DFT results

Crystal, Case, Method, Closest Ta-Ru approach [Å], Bader partial charge on the Ta solute [e], "Segregation-induced normal expansion of the grain boundary, relative to the undecorated boundary [Å]"
Ta at the (10-11)[1-210] symmetric tilt grain boundary in hcp Ru, "substituting for Ru, 1.52 solute atoms per nm²", r2SCAN, 2.64, 1.41, 0.03